We ran PBEsol on rutile GeO2 (sheared by +3% between the [001] and [110] axes) and found that its energy difference ΔE with respect to the unstrained lattice is 3.756 meV per atom and its tangential stress is 4.256 GPa.